Calculated properties

compound  case  method  remark  result
cyclo[CH(SiI2)CHCHCHCH]* → Cp(ads) + SiI2* on the Co/Si-terminated (110) surface of CoSi2  -  r²SCAN+rVV10//rev-vdW-DF2  the same calculation in rev-vdW-DF2 missed its lab check; further bonds break past the saddle  activation barrier relative to the adsorbed reactant 0.76 eV
Ge dangling bond (backed by two Si and one Ge) with N in place of the Ge near the interface of SiO2 on relaxed Si0.5Ge0.5(001)  within Si0.5Ge0.5, 1.4 Å from interface no. 1  HSE06  one site in one model; this method missed its lab check  one third of the trace of the 73Ge hyperfine tensor A, atom with the most spin, charge state -1 -340.6 MHz
CH3OH* → CH3* + OH* on C2H5/Ru(0001) (C2H5 precoverage = 5.9 nm⁻²)  lateral cell area: 1.02 nm²  optB88-vdW//rev-vdW-DF2  not checked against measurements  Δ_rE for separately adsorbed species -0.14 eV
SiH3SiH2SiH2–H bond-breaking step Si3H8* → SiH3SiH2SiH2* + H* on Si-terminated t-MoSi2(112) with 4.0 N(CH3)2 nm⁻² preadsorbed  lateral cell area: 1.24 nm²  rev-vdW-DF2  -  r(Si···H) of the scissile bond in the transition structure 1.99 Å; ν‡ (magnitude of the imaginary frequency, fixed slab) 425 1/cm; Q_ads^TS (Bader, net) -0.48 e; zero-point energy correction to the forward activation energy -0.08 eV